Computed values

the MnP-type PtSi(010) / 7.5 O atoms per nm² / MnP-type PtSi(010) junction (listed from the bottom up, close-packed rows parallel) was studied in r2SCAN + Landauer transport (remark: this method missed its lab check on sharp joins of pure metals; an idealized interface; a lower structure may exist), where its resistance-area product equals 4.16 fΩ m², its mean reflection coefficient for electrons equals 64.1 % and its specific Landauer conductance (per unit area) equals 0.1540 ×10¹⁵ S/m².